DFT results

Compound & Space group & System & Theory & Remark & Result \\
\hline
MgSiAsP & I212121 & - & PET-OMAD-S (machine-learned potential) & - & V/N 22.0 Å^3/atom \\
PbSiO₄ & Cmmm & - & PBEsol & - & V/N 10.8 Å^3/atom \\
AgBSe2 & I-42d & - & PET-OMAD-S (machine-learned potential) & - & E_f -0.07 eV atom⁻¹ \\
LiCa₂Mg₃Au₆ & Cmmm & - & optB88-vdW & doubtful: it includes the strain energy of another functional's geometry & E_f -0.72 eV atom⁻¹ \\
Au₂AgAl & P4/mmm & - & HSE06 & - & V/N 16.8 Å^3/atom \\
paramelaconite (Cu₄O₃) & - & - & r²SCAN & - & lowest zone-center optical phonon frequency (negative if imaginary) 57.42 cm^-1 \\
Hf₂PdCu₂ & I4/mmm & - & PBEsol+DMFT & - & largest long-lived d-shell local moment in the paramagnetic state 0.030 Bohr magnetons; maximum instantaneous local moment of a d shell 0.826 Bohr magnetons; mass enhancement m*/m 1.008 \\
stannite Cu₂HgSiTe₄ & - & -0.8% uniaxial strain parallel to [100] & r²SCAN & - & V/N 28.0 Å^3/atom \\
HfZrSnN & P-6m2 & - & MACE-MPA-0 (machine-learned potential) & - & second-order elastic constant C44 90.97 GPa; ν_H 0.300; speed of sound (longitudinal, polycrystalline) 5.169 km s⁻¹; speed of sound (shear waves, polycrystal) 2.762 km s⁻¹; elastic-constant Debye temperature T_D 356.7 K \\
TiNb₃Ru & R3m & - & HSE06 & - & calculated band gap 0.00 eV \\
VHf₂S₂Se₄ & C2 & - & rVV10 & - & V/N 23.3 Å^3/atom \\
HgZn₂S₃ & P6₃mc & - & r²SCAN & - & E_f -0.71 eV atom⁻¹ \\